{"compound": "TlGeF₂Br", "space_group": "P2₁/m", "system": "atomically thin sheet, 3 layers", "method": "r²SCAN+rVV10", "remark": "doubtful: the cell may not be fully relaxed", "conduction band minimum below the vacuum level [eV]": 3.29}
{"compound": "Al₂Co₃Fe", "space_group": "P4/mmm", "method": "MGGAC", "density of states within about 0.4 eV of the Fermi energy [states/eV per atom]": 0.248, "spin polarization P close to the Fermi level [%]": 23.66, "largest on-site spin moment [Bohr magnetons]": 3.030}
{"compound": "InNi₂Mg", "system": "(101̄0)-oriented slab, about 11 Å thick (on the ordered crystal's own axes), with Ga for the outermost In", "method": "HSE06", "E_vac − EF [eV]": 4.32}
{"compound": "lutetium digermanate", "space_group": "C2/m", "system": "S atom occupying an O lattice site (SO) (site 3 of 3), 1 in 21", "method": "HSE06", "substitutional energy [eV]": 3.07}